When TiFe intermetallic in Cmmm is calculated with r2SCAN meta-GGA (remark: doubtful; without LO-TO splitting), the highest optical phonon frequency at Γ is 292 cm^-1. When strontium yttrium bismuth oxide (Sr2YBiO6) in C2/m is calculated with MACE-MPA-0 (machine-learned potential), the incompressibility is 114 GPa. When Ag2CdSnSe4 in I-42m (+4.5% biaxial strain in the (110) plane) is calculated with B1WC, the energy relative to the unstrained structure is 27.43 meV atom⁻¹ and the direction-averaged in-plane stress σ_ip (positive for tension) is 3.422 GPa. When ordered In0.375Ga0.625P in R3m is calculated with PET-OMAD-S (machine-learned potential), the isotropic average of the lattice thermal conductivity tensor at room temperature is 28.46 W/mK, the lattice thermal conductivity κ_⊥ (normal to c) at room temperature is 32.94 W/mK, the lattice thermal conductivity in the c direction at room temperature is 19.49 W/mK and the mean phonon thermal conductivity κ_ph at room temperature, excluding phonon-isotope scattering is 29.36 W/mK. When Ba3SrO4 in Pm-3m is calculated with r²SCAN+rVV10, the computed band gap is 2.41 eV. We ran DFT (PBEsol) on hafnium titanium carbide (HfTi5C6) in P-3m1 and found that its ρ(300 K) is 14.2 μΩ·cm. When Mo3CP2 in R32 is calculated with r2SCAN meta-GGA, the density is 7.637 g/cm^3, the ⟨d_NN⟩ is 2.350 Å, the a-axis length is 5.449 Å, the length of lattice vector c is 9.177 Å, the mean bond length at the P site for 6-fold coordination is 2.402 Å and the mean bond length at the C site for 6-fold coordination is 2.332 Å. When scandium indium telluride (ScInTe2) in R-3m is calculated with r2SCAN meta-GGA, the atomic volume is 30.9 Å³/atom. When L12 ZrIr3 is calculated with PET-OMAD-S (machine-learned potential), the polycrystalline longitudinal sound velocity is 5.036 km/s, the isotropic aggregate V_S is 2.869 km/s and the Debye temperature from elastic wave velocities is 383.3 K. When Y4CS3 in I4/mmm is calculated with WC (remark: doubtful: it includes the strain energy of another functional's geometry), the ΔE_f is -1.88 eV atom⁻¹. We ran HSE06 hybrid DFT on AgAuSn8 intermetallic in C222 (-1% biaxial strain parallel to (100)) and found that its DOS within ~0.2 eV of E_F is 0.406 states/eV per atom and its direction-averaged in-plane stress σ_ip (positive for tension) is -0.880 GPa. When ordered InAl0.75Ga0.25O3 in P-1 is calculated with r2SCAN meta-GGA, the ΔE_f is -2.38 eV atom⁻¹. We ran r2SCAN meta-GGA on magnesium tantalum nitride (MgTaN2) in R-3m and found that its atomic volume is 10.4 Å³/atom. When CsBrF2 in R-3m is calculated with DFT (PBEsol), the static dielectric constant ε_0 is 7.9. We ran DD-r²SCANH on hexagonal gadolinium sesquioxide in P-3m1 (+2.25% shear, axes [1-100] and [0001]) and found that its maximum site-projected spin moment is 6.936 μB. When ZnPb4Se2Te3 in I-4m2 (on the lattice of ZnHg4Se2Te3) is calculated with DFT-LDA, the computed band gap is 0.00 eV.